First-principles data

SiH2I2 on amorphous Al2O3 with fluorine at 7.2 per nm², associative (non-dissociative) adsorption at 0.90 nm⁻² | r2SCAN+rVV10 (remark: one small patch, and a learned potential made the glass; the surface is metastable, as it has a lower form) | deformation energy of the surface: 0.16 eV | deformation energy of the adsorbate: 0.03 eV | interaction energy of the deformed adsorbate and surface: -1.02 eV | nonlocal dispersion term of the adsorption energy: -0.36 eV | zero-point energy change on adsorption: 0.02 eV | highest harmonic wavenumber of the adsorbate: 2306 cm-1
bare Rh(100) following fluorine adsorption, 27.9 × 10¹⁴ cm⁻² F added, removal of one surface atom as RhF3(g), 1.15 nm² surface cell | RPBE//r2SCAN+rVV10 (remark: not checked against measurements; a rebuilt layer, which a real surface needn't reach; an upper bound; its electronic state is in doubt; r2SCAN+rVV10's magnetism here may be an artefact) | removal energy (at the easiest site found, with any ligands taken from the surface): 2.92 eV
the first transition state in the aqueous cleavage of the Sn-N bond of Sn(OH)3-NHSn(OH)3 (a cluster model of the oxidised surface of a nitride of Sn) by F⁻, 3 further explicit waters, etchant at 1 mol/L, a path on which the metal first binds the new group; at this point: Sn-F forms and H transfer | B3LYP-D4/C-PCM | Sn-N distance (bond to the leaving group): 2.191 Å | magnitude of the imaginary frequency: 84 cm-1 | Sn-F distance (forming bond): 2.990 Å | angle between the forming bond and the bond to the leaving group: 93 degrees
copper (Fm-3m), substitutional-interstitial V-O pair (V on the Cu site), separated by 1.80 Å, 4 host atoms adjacent to both, 5 Cu around O, 108-site supercell | DFT-r2SCAN (remark: not checked against measurements) | binding energy (positive if they attract): 1.037 eV
Se-doped AlP (F-43m, 7.6×10²⁰ cm⁻³, 3.12% of P sites substituted), periodic dopants in charge state q = 0, undoped lattice parameters from r2SCAN, w/o SOC | HSE06 on r2SCAN geometries (remark: this method missed its lab check) | theoretical change in the band gap on doping (between the host-like band edges): -0.011 eV
ditungsten nitride (I41/amd), Ni_i | DFT-r2SCAN | Bader charge of Ni: -0.88 e | magnetic moment of Ni: 0 μB | relaxation volume: 15.3 Å³ | shortest Ni-W distance: 2.21 Å
the gas-phase dissociative ionization e⁻ + Si(NMe2)3(NEtMe) → Si(NMe2)2(NEtMe) + NMe2⁺ (rearranged) + 2 e⁻ | r2SCAN-D4//ωB97X-D3(BJ) (remark: not checked against measurements) | thermochemical threshold energy at 0 K: 9.82 eV
amorphous In-Ga-Zn oxide (In:Ga:Zn = 3:2:1), O atom (bonded to 1 In and 2 Ga; 2.89 Å from the defect) at an O vacancy (charge +2; the missing O was bonded to 4 In; nearest metals In at 2.3 Å, In at 2.4 Å, In at 2.6 Å, In at 2.7 Å and Ga at 3.3 Å) | LAK on r2SCAN geometries (remark: such values missed their lab check; a learned potential made the glass; the structure isn't a minimum in HSE06) | quadrupole coupling C_Q of ¹⁷O: 5.37 MHz
Te-doped AlP (F-43m, 7.6×10²⁰ cm⁻³, 3.12% of P sites substituted), periodic dopants in charge state q = 0, undoped lattice parameters from r2SCAN, w/o SOC | DFT-r2SCAN (remark: not checked against measurements) | theoretical band gap of the undoped host: 1.933 eV
oxygen vacancy (V_O) close to the interface between amorphous La2O3 and amorphous HfO2, 5.2 Å deep in the a-HfO2 layer measured from interface 2, bonded to 3 Hf | DFT-HSE06 (remark: one site in one model; includes a wider rearrangement of the stack; not converged with the cell's size; a lower structure may be missing; this method missed its lab check) | transition level above valence band of amorphous La2O3 (+2/0): 3.65 eV | transition level below conduction band of amorphous La2O3 (+2/0): 1.07 eV | transition level above valence band of amorphous HfO2 (+2/0): 4.40 eV | transition level below conduction band of amorphous HfO2 (+2/0): 1.15 eV
interstitial H in amorphous In-Ti oxide (In:Ti = 5:1), mean over sites, Fermi level at the conduction band minimum, against ½H2 | HISS (remark: a learned potential made the glass; not checked against measurements; single trapped electrons weren't searched, and may be lower in hybrids) | formation energy (charge +1): -0.42 eV | formation energy (charge -1, counting only the hydride at -1): 0.71 eV
m-hafnia, In_Hf–Ti_Hf center, charge 0, spin 1/2, about C1 symmetry, nucleus: O with 3 Hf at 2.04 to 2.15 Å, 2.67 Å from the atom with the most spin | r2SCAN on HSE06 geometries (remark: a lower, rearranged state exists; in a test radical the isotropic part was over 25% off the all-electron value) | isotropic ¹⁷O hyperfine coupling a: -13.4 MHz | axial ¹⁷O hyperfine coupling b (A∥ = a + 2b): -11.4 MHz
interstitial H near the interface of Hf0.5Zr0.5O2/SiO2 on Si(001), 1.7 Å into the amorphous SiO2 from interface 2, the first interface of SiO2 with Hf0.5Zr0.5O2, bonded to 1 O at charge +1, bonded to 2 Hf at charge -1 | TASK (remark: one site in one model; its depth differs with its charge; the same calculation in HSE06 missed its lab check) | effective correlation energy U (charge 0): -5.11 eV
monoclinic ZrO2 (P21/c), Os on Zr's site, charge -3, spin 1/2, about C1 symmetry, nucleus: O with 1 Os at 1.97 Å and 2 Zr at 2.00 to 2.12 Å, 1.97 Å from the atom with the most spin | PBEsol on HSE06 geometries (remark: this charge is never the stable one) | isotropic ¹⁷O hyperfine coupling a: -0.87 MHz | axial ¹⁷O hyperfine coupling b (A∥ = a + 2b): -11.5 MHz | quadrupole coupling eQVzz/h of ¹⁷O: -2.18 MHz | net spin on the atom (in its Voronoi cell): 0.086 electrons
hydroxylated bixbyite Y2O3(111) surface with 3.1 bridging OH groups per nm², O atom (in C5HF6O2; bonded to C, and to Y of the surface; one of 2 alike) of reacted hexafluoroacetylacetone (enol) (split into C5HF6O2 (on Y) and H (on O)), θ = 0.52 nm⁻² | r2SCAN ΔSCF on r2SCAN+rVV10 geometries (remark: not checked against measurements; other products may be lower; less sure, as electrons probably drifted into a level that the hole pulls down) | core-level O 1s binding-energy shift (relative to O bonded to C in gaseous Hhfac): -2.67 eV | final-state (screening) part of the O 1s shift (relative to O bonded to C in gaseous Hhfac): -1.28 eV
HZO (Pc), Rh_Hf, spin magnetic moments of 0 and 1 μB in charge states -1 and -2, respectively | DD-r2SCAN (remark: a lower electronic state was found; the host also self-traps holes; such values missed their lab check) | vertical emission energy if radiative (hole capture at charge -2): 2.39 eV | vertical photoionization energy (hole release from charge -1): 5.38 eV
Si0.5Ge0.5(100)-(2×1), with one F on each dimer atom, etch step (*GeF)(*Si)2SiF + F(g) → (*Si)2SiF2 + *GeF• (F• breaking the Si-Ge dimer bond, from the Si side), at a site where one Si atom starts bonded to F at 1.59, Si at 2.35, Si at 2.36, Ge at 2.47 Å, 1.22 nm² cell | r2SCAN+rVV10 (remark: this method missed its lab check on barriers; no saddle was found; one random arrangement of the alloy; semilocal DFT tends to lower or remove radicals' barriers) | activation barrier (from the start of the path): 0.00 eV
amorphous GaZnO_x (Ga/Zn = 1/5), O atom (bonded to 2 Ga and 1 Zn at 1.86 to 1.92 Å), defect-free quenched configuration #7 | HSE06 on r2SCAN geometries (remark: such values missed their lab check; a learned potential made the glass) | quadrupole coupling C_Q of ¹⁷O: 6.35 MHz
amorphous GaZnO_x (Ga/Zn = 1/2), O atom (neighbours Ga at 1.83 Å (which has 4 O), Ga at 1.89 Å (3 O), Zn at 1.98 Å (4 O); 2.81 Å from the defect) at interstitial H (charge -1; as H on metal; nearest metals Ga at 1.6 Å, Zn at 2.9 Å, Zn at 3.1 Å, Ga at 3.2 Å and Zn at 3.4 Å) | DFT-r2SCAN (remark: not checked against measurements; a learned potential made the glass; usually not the lowest form at this charge; without the cell's charged background, about 0.2 eV higher per unit of positive charge; with the core hole its sign may differ) | initial-state O 1s binding-energy shift (relative to its element's mean in the defect-free film): -0.05 eV | initial-state O 1s binding-energy shift (relative to the same atom without the defect): -0.49 eV
(CH3)2NNH2 adsorbed on Mo(110) precovered with 1.1 PhMe per nm², 1.75 nm² cell | rev-vdW-DF2 (remark: this method missed its lab check on clean surfaces) | adsorption energy (negative if bound): -1.53 eV
Pca2₁ ZrO2 with Ba on 6.25% and Nb on 12.5% of the cation sites, zero external stress, single Zr26Nb4Ba2O64 SQS cell, concerted ferroelectric switching via tetragonal geometry | r2SCAN+rVV10 | volume per cation site (at the transition state): 34.89 Å³ | theoretical band gap (at the transition state): 3.16 eV
hafnium (P63/mmc), Cr substituting for Hf at the I2 intrinsic stacking fault on (0001) | DFT-r2SCAN | magnetic moment of Cr (on the site nearest the fault plane): 3.65 μB | magnetic moment of Cr (far from the fault): 3.57 μB
diffusion of the pair of substitutional Cl and a vacancy on Ni sites along the Σ5 (310)[001] symmetric tilt grain boundary in CsCl-type NiAl | DFT-PBEsol (remark: not checked against measurements) | segregation energy from the same defect in bulk NiAl (negative if bound): -2.13 eV
amorphous In-Ga-Zn oxide (In:Ga:Zn = 1:2:1), O atom (neighbours Ga at 1.83 Å (which has 4 O), Zn at 1.97 Å (5 O), In at 2.05 Å (5 O); 3.6 Å from the defect) at an O vacancy (charge 0; the missing O was bonded to 2 Ga and 2 Zn; nearest metals Ga at 1.3 Å, Zn at 1.8 Å, Zn at 2.0 Å, Ga at 2.4 Å and Ga at 3.2 Å) | HSE06 on r2SCAN geometries (remark: such values missed their lab check; a learned potential made the glass; includes a lasting rearrangement of the glass) | quadrupole coupling C_Q of ¹⁷O: 4.38 MHz | field-gradient asymmetry η: 0.39
outward O diffusion at Ir(111), 3 O adatoms per cell (5.2 per nm²), the least tightly bound one going from its lowest-energy absorbed state 2.15–4.3 Å deep to the lowest-energy one up to 2.15 Å deep, the rest staying on the surface | r2SCAN+rVV10 on rescaled rev-vdW-DF2 geometries (remark: not checked against measurements; not the effective barrier, as the route passes a lower minimum that would trap the atom) | energy of the saddle point relative to the starting site (without zero-point energy): 2.07 eV
unsupported w-ZnO(0001) film (P6_3mc, 6 cation layers), 1 each of Cl⁻ and H⁺ adsorbed on the positive and negative surfaces, respectively, per 2×2 cell of 36 Å² | r2SCAN+rVV10 (remark: not checked against measurements) | mean bond length in cation layer 1 (counted from the polarization's positive face): 1.990 Å | mean bond length in cation layer 2 (counted from the polarization's positive face): 1.949 Å | mean bond length in cation layer 3 (counted from the polarization's positive face): 1.947 Å | mean bond length in cation layer 4 (counted from the polarization's positive face): 1.948 Å | mean bond length in cation layer 5 (counted from the polarization's positive face): 1.948 Å | mean bond length in cation layer 6 (counted from the polarization's positive face): 1.928 Å
gas-phase dissociative ionization e⁻ + TaCl4(SMe) → TaCl3(SMe) + Cl⁺ + 2 e⁻ | CCSD(T)//ωB97X-D3(BJ) (remark: not checked against measurements) | thermochemical threshold energy at 0 K: 16.53 eV
Ga2O3 in the amorphous phase, Ga atom (bonded to 4 O; to 5 O without the defect; 3.94 Å from the defect) at an O vacancy with one H 3.0 Å away (charge -1; as H on metal; the missing O was bonded to 3 Ga; the metals nearest to the vacant site are Ga at 1.0 Å, Ga at 1.8 Å, Ga at 2.5 Å, Ga at 3.0 Å and Ga at 3.2 Å) | HSE06 on r2SCAN geometries (remark: such values missed their lab check; a learned potential made the glass; metals trap two of the electrons; includes a lasting rearrangement of the glass) | quadrupole coupling C_Q of ⁷¹Ga: 16.4 MHz
Zr-doped GaAs (F-43m, 3.4×10²⁰ cm⁻³, 1.56% of Ga sites substituted), periodic dopants in charge state q = 0, undoped lattice parameters from r2SCAN, w/o SOC | DFT-r2SCAN (remark: not checked against measurements; dopant states pin the Fermi level, so the carrier count is an estimate) | shift of the valence band edge on doping (aligned at the host's cores): -0.049 eV | spectral weight kept by the valence band edge: 96 % | share of the valence band edge on Zr: 1.2 % | spin splitting of the valence band edge (minority minus majority): 0.004 eV | shift of the conduction band edge on doping (aligned at the host's cores): 0.023 eV | spectral weight kept by the conduction band edge: 96 %
pentatitanium trisilicide (P63/mcm), Mn5Si3 prototype, fully relaxed shear in the (01-10)[2-1-10] slip system | DFT-r2SCAN (remark: run without spin, though a magnetic state lies lower at the highest stress) | strain normal to the plane (at 21% shear strain): 2.2 % | strain normal to the plane (at 24.5% shear strain): 3.0 % | strain normal to the plane (at 28% shear strain): 4.0 % | strain normal to the plane (at 29.8% shear strain): 4.5 %
unsupported (001) nanosheet comprising 6 cationic layers of orthorhombic Pca21-ZrO2, P ∥ c, 1×2 supercell of area 53 Å², 2 OH⁻/H⁺ adsorbate pairs on the +/− polar faces, 2 Gd on Zr sites plus 1 V_O, dopants in the first cation layer at the − face | r2SCAN on r2SCAN+rVV10 geometries (remark: not checked against measurements; includes a lasting rearrangement of the host; sensitive to the arrangement of H) | change on doping in the vacuum-level step (polarization's positive face minus polarization's negative face): -0.82 eV
reaction NiCp2* + O* → Ni(cyclo[CCHCHCHCH])(Cp)* + OH* on Ni(111) | harmonic transition-state theory on r2SCAN+rVV10//rev-vdW-DF2 (remark: the same calculation in rev-vdW-DF2 missed its lab check on barriers; an adsorbate's ring lies on the surface, and has nearly left its metal) | log10 of the backward rate constant in s⁻¹ (300 °C, per site at unit coverages): -11.6